Simulation summary

B2CaI8 (P-3m1, trigonal); PBE+D3(BJ); calculated band gap: 1.32 eV
Ge5Si (P3m1, trigonal), (11-20) biaxial strain, ε∥ = +2.25%, ε⊥ = 0; GFN1-xTB (tight binding) (remark: without LO-TO splitting); highest zone-center phonon: 289 cm-1
HgZnS2 (Cm); PET-OMAD-S (machine-learned potential); bulk modulus: 66 GPa
Ba2Ge2MgO7 (P-421m, tetragonal); GGA-PBEsol; electron effective mass: 0.40 m_e
S4SnV (Cmmm, orthorhombic); r²SCAN; density of states within about 0.2 eV of the Fermi level: 0.301 states/eV per atom; spin polarisation near the Fermi level: 74.35 %; largest spin moment on one atom: 1.420 μB
Ag4Cr3CuO8 (P2, monoclinic); PBE+U; volume: 11.8 Å³/atom
Cu2TiW (Pmm2, orthorhombic); optB86b-vdW; density of states within about 0.2 eV of the Fermi level: 0.801 states/eV per atom; mean Fermi velocity: 3.794 10⁵ m/s
HfTiN2 (P-6m2); GGA-PBEsol; density: 10.17 g/cm³; mean distance to the nearest neighbour: 2.168 Å; lattice constant a: 3.030 Å; lattice constant c: 5.224 Å; mean distance from the Ti site to its 6 nearest neighbours: 2.152 Å
L12 Ag3In; PET-MAD-S 1.6 (machine-learned potential); bulk modulus: 73 GPa
ordered W0.5Mo0.5Te2 (P-6m2, hexagonal), shear strain of +1.2% between the [1-100] and [0001] directions; rev-vdW-DF2; calculated band gap: 0.74 eV
C4GeSi3Sn2 (Cm, monoclinic), (001) biaxial strain, ε∥ = +3%, ε⊥ = 0; r²SCAN; energy relative to the unstrained cell: 26.52 meV/atom; mean in-plane stress, positive in tension: 8.933 GPa
Pb2ZrNbO6 (P4/mmm); GGA-PBEsol; density: 8.427 g/cm³; mean distance to the nearest neighbour: 2.197 Å; lattice constant a: 4.091 Å; lattice constant c: 8.177 Å; mean distance from the Zr site to its 6 nearest neighbours: 2.064 Å
CNTi4 (I-4m2, tetragonal), [100] axis strained uniaxially by +1%; GFN1-xTB (tight binding); energy relative to the unstrained cell: 0.685 meV/atom; uniaxial stress, positive in tension: 1.682 GPa
ordered Mg0.5Zn0.5O (P-4m2, tetragonal), (100) plane strained biaxially by +2.4%; rigid-ion Morse (force field); volume: 12.2 Å³/atom
L12 GeNi3; vdW-DF2; lowest optical phonon at the zone centre (negative if imaginary): 160.0 cm⁻¹
HoAgTe2 (I41/amd); GGA-PBEsol; volume: 27.7 Å³/atom